Calculations on IrMoO5 in Amm2 with DFT-r2SCAN yield a longest distance from Ir to its first shell of neighbours of 2.055 Å.